Simulation summary

| compound | space group | case | method | remark | result |
|---|---|---|---|---|---|
| wurtzite BeO with Zn on 8.33% of the cation sites | - | stress-free, one quasi-random Be44Zn4O48 cell, uniform polarization reversal through the layered hexagonal structure | DFT (LDA) | the same calculation in r2SCAN+rVV10 missed its lab check; real films switch at far lower fields | intrinsic coercive field for forward switching, from the steepest slope of the energy path 46.2 MV/cm; intrinsic coercive field from the maximum slope of the switching path, backward 46.3 MV/cm |
| scandium trialuminide | Pm-3m | Ga randomly substituted for Al, 25.0 defects per 100 lattice sites, i.e. 33% of the Al sublattice | r2SCAN on PBEsol geometries | - | rough proportion of the projected density of states (PDOS) at the Fermi energy due to scandium 57 %; rough proportion of the projected density of states (PDOS) at the Fermi energy due to aluminum 16 %; rough proportion of the projected density of states (PDOS) at the Fermi energy due to gallium 26 % |
| rock-salt GaN co-doped with 8.33 at.% Ca and 4.17 at.% Nb (cation basis) | - | σ = 0, single SQS configuration, Ga42Ca4Nb2N48 | r2SCAN+rVV10 | not checked against measurements | a 4.290 angstrom |
| HfF* scission (→ Hf* + F*) on HfSi(210), Si-terminated, with lattice parameters b < c < a | - | - | rev-vdW-DF2 | - | Hf-F bond length in the transition state (breaking bond) 2.92 angstrom; transition-state imaginary-mode wavenumber with immobile slab atoms, sign dropped 86 1/cm; total net Bader charge of the adsorbed species in the TS geometry 0.02 e; zero-point energy contribution to the forward activation barrier -0.01 eV |
| alpha-Al2O3 | R-3c | La on Al's site next to La on Al's site, charge +1, spin 1/2, about C1 symmetry, nucleus: La with 10 O at 2.11 to 3.05 Å, part of the defect, 2.64 Å from the atom with the most spin | hybrid DFT (HSE06) | - | net spin within the atom's Voronoi cell -0.004 electrons; p contribution to the site's PAW-sphere spin magnetisation 0.001 electrons; d-orbital spin population in the atom's PAW sphere -0.005 electrons |
| Cu | Fm-3m | cleavage through a sheet of Mo on Cu sites in the (100) plane, 3.92 Mo per nm² or 1 per 4 primitive cells of the plane, neutral cell, cut between atomic planes 1.79 Å apart | DFT (r2SCAN) | not checked against measurements | ideal work of separation to form two relaxed surfaces 3.68 J/m² |
| amorphous In-Zn-O with In:Zn = 1:1 | - | In atom (with a share of the trapped electrons; neighbours O at 2.07, 2.15, 2.31 and 2.58 Å; nearest metal In at 2.67 Å; 2.65 Å from the defect) at interstitial H (charge -1; as a hydroxyl; nearest metals In at 2.6 Å, Zn at 2.6 Å, In at 2.6 Å, In at 2.9 Å and Zn at 2.9 Å) | HSE06 ΔSCF on r2SCAN geometries | not checked against measurements; a learned potential made the glass; metals trap two of the electrons, and in HSE06 such forms are almost never as stable as charge +1; includes a lasting rearrangement of the glass; without the cell's charged background, about 0.2 eV higher per unit of positive charge | In 3d XPS binding energy shift vs. the mean over In atoms in the defect-free film -0.09 eV |
| beta-Ga2O3 | C2/m | Os on Ga's site, on the Ga site with 6 O neighbours at a mean 2.00 Å, net spin 2 μB at charge +1 and 1 μB at charge 0 | DD-r2SCAN | the host also self-traps holes; such values missed their lab check | emission bandwidth at 0 K for hole capture by a center of charge 0 0.55 eV |
| gaseous AlMe(OMe)2 | - | name: dimethoxo(methyl)aluminium | binary-encounter-Bethe (BEB) theory on G0W0 levels//ωB97X-D3(BJ) | not checked against measurements | electron energy E_max at peak ionization cross section 77 eV |
| amorphous In-Ga-O with In:Ga = 1:2 | - | Ga atom (bonded to 5 O; 3.60 Å from the defect) at an O vacancy (charge +2; the missing O was bonded to 2 In and 1 Ga; nearest metals In at 1.6 Å, Ga at 2.6 Å, In at 2.6 Å, Ga at 3.1 Å and Ga at 3.6 Å) | LAK on r2SCAN geometries | such values missed their lab check; a learned potential made the glass; includes a lasting rearrangement of the glass | ⁷¹Ga quadrupolar coupling constant C_Q -11.6 MHz |
| transformation of H2O2 plus SiF2(OH)2 into H2O plus SiF2(OH)(OOH) under aqueous conditions | - | 1 M undissociated species in pure water, implicit solvent only | PBE0-D3(BJ)/SMD//B3LYP-D4 | checked against only a few measurements | Gibbs free energy of reaction at 25 °C 36.5 kJ mol⁻¹ |
| hydroxylated (-111) surface of monoclinic HfO2 with 2.3 terminal and 2.3 bridging OH groups per nm² | - | C atom (in C5H6HfO; bonded to H, 2 C and Hf; one of 5 alike) of the adsorbed product of the step (O)2Hf(C5H5)(NMe2)* + H2O → (O)2Hf(C5H5)(OH)* + HNMe2 (earlier: HfCp(NMe2)3 binds at O-H and loses NMe2 as HNMe2, then the grafted group loses NMe2 as HNMe2 to another O-H), 0.76 nm⁻² coverage | r2SCAN ΔSCF on r2SCAN+rVV10 geometries | not checked against measurements; the product may have lower forms | C 1s ΔBE relative to C bound to H, 2 C and Hf in gaseous CpHf[N(CH3)2]3 -0.19 eV |
| (111) face of bare platinum | - | ordered monolayer of the carboxylic acid C13H23F3O2 (R-COOH → RCOO* + ½ H2, R = 12,12,12-trifluorododecyl), areal density 5 nm⁻², 1-molecule supercell | rev-vdW-DF2 | this kind of calculation missed its lab check; such changes were mostly too negative | work function shift ΔΦ on coating -0.34 eV |
| SiO2 on the polar faces of GaN | - | O atom (bonded to 3 Si at 1.74 to 1.97 Å; 2.3 Å from the defect's centre; 1.4 Å into the amorphous SiO2 from the interface at the N face (000-1) of GaN) at an O vacancy (charge 0; 2.7 Å into the amorphous SiO2 from the interface at the N face (000-1) of GaN) in a stack | HSE06 ΔSCF | atoms' shifts narrowly missed their lab check; one small model of the interface | O 1s binding energy shift with respect to the same atom without the defect 1.26 eV |
| ruthenium-doped 2H-MoTe2 (P63/mmc) at a doping level of 5.4×10²⁰ atoms/cm³ (4.17% Mo-site substitution) | - | bulk layered crystal, periodic array of neutral dopants, at the undoped r2SCAN+rVV10 lattice, a competing form, site symmetry -6m2 | r2SCAN+rVV10 | not checked against measurements | total-energy difference relative to the preferred form with mm2 site symmetry 0.23 eV; mean nearest-neighbour distance of ruthenium 2.668 angstrom; off-centre displacement of ruthenium 0.00 angstrom; total spin moment per impurity 1.98 μ_B |
| gaseous SnMe3(NC4H8) | - | name: trimethyl(pyrrolidino)tin | binary-encounter-Bethe (BEB) theory on G0W0 levels//ωB97X-D3(BJ) | not checked against measurements | electron energy E_max at peak ionization cross section 69 eV |